Compound & System & Theory & Remark & Root-mean-square radius of the excess electron's orbital at the optimized anion geometry [Å] \\
\hline
gaseous GaMe2(iPr-amd) & name: (N,N'-diisopropylacetamidinato)dimethylgallium & ωB97M-V//ωB97X-D3(BJ) & the ion is at best metastable & 2.0 \\